titanium silicide Ti<sub>5</sub>Si<sub>3</sub> in P6<sub>3</sub>/mcm, at stoichiometry by RPBE + transition-state theory with r2SCAN vibrations (remark: the same calculation in r2SCAN missed its lab check on diffusion in compounds; a lower path may exist) → Arrhenius activation energy of the c-axis mass-transport diffusion coefficient of Ti (not the tracer coefficient) at 300 °C 3.29 eV, log₁₀(D<sub>c</sub> / cm² s⁻¹) for net Ti transport at 100 °C (non-tracer) -44.5, log₁₀(D<sub>c</sub> / cm² s⁻¹) for net Ti transport at 300 °C (non-tracer) -29.1, log₁₀(D<sub>c</sub> / cm² s⁻¹) for net Ti transport at 400 °C (non-tracer) -24.8
titanium silicide TiSi in Pnma, off-stoichiometric, +0.2 at.% Ti by PBEsol + transition-state theory with r2SCAN vibrations (remark: the same calculation in r2SCAN missed its lab check on diffusion in compounds; leaves out a mechanism that could be faster; a lower path may exist) → Arrhenius activation energy of the c-axis mass-transport diffusion coefficient of Ti (not the tracer coefficient) at 300 °C 2.93 eV, log₁₀(D<sub>c</sub> / cm² s⁻¹) for net Ti transport at 100 °C (non-tracer) -44.1, log₁₀(D<sub>c</sub> / cm² s⁻¹) for net Ti transport at 300 °C (non-tracer) -30.2, log₁₀(D<sub>c</sub> / cm² s⁻¹) for net Ti transport at 400 °C (non-tracer) -26.4
TiSi2 in Cmcm, 0.2 at.% excess Si by PBEsol + transition-state theory with r2SCAN vibrations (remark: the same calculation in r2SCAN missed its lab check on diffusion in compounds; leaves out a mechanism that could be faster; a lower path may exist) → Arrhenius activation energy of the c-axis mass-transport diffusion coefficient of Ti (not the tracer coefficient) at 300 °C 3.86 eV, log₁₀(D<sub>c</sub> / cm² s⁻¹) for net Ti transport at 100 °C (non-tracer) -52.5, log₁₀(D<sub>c</sub> / cm² s⁻¹) for net Ti transport at 300 °C (non-tracer) -34.3, log₁₀(D<sub>c</sub> / cm² s⁻¹) for net Ti transport at 400 °C (non-tracer) -29.3
Al<sub>3</sub>Ti intermetallic in I4/mmm, Al-rich by 0.2 at.%, D0_22 phase by PBEsol + transition-state theory with r2SCAN vibrations (remark: the same calculation in r2SCAN missed its lab check on diffusion in compounds) → E<sub>a</sub> of Ti net-transport diffusivity (not tracer) at 300 °C, ⊥ c 3.24 eV, log10[D_Ti (cm² s⁻¹)] for net mass transport, not tracer diffusion, at 100 °C, ⊥ c -45.9, log10[D_Ti (cm² s⁻¹)] for net mass transport, not tracer diffusion, at 300 °C, ⊥ c -30.7, log10[D_Ti (cm² s⁻¹)] for net mass transport, not tracer diffusion, at 400 °C, ⊥ c -26.4
Al<sub>2</sub>Ti intermetallic in Cmmm, Al content 0.2 at.% above stoichiometry, b axis longer than a by RPBE + transition-state theory with r2SCAN vibrations (remark: the same calculation in r2SCAN missed its lab check on diffusion in compounds; a lower path may exist) → activation energy for net-transport (not tracer) diffusion of Ti along the b axis at 300 °C 2.74 eV, lg D of Ti parallel to b at 100 °C, mass-transport diffusivity rather than tracer diffusivity, D in cm² s⁻¹ -39.3, lg D of Ti parallel to b at 300 °C, mass-transport diffusivity rather than tracer diffusivity, D in cm² s⁻¹ -26.4, lg D of Ti parallel to b at 400 °C, mass-transport diffusivity rather than tracer diffusivity, D in cm² s⁻¹ -22.9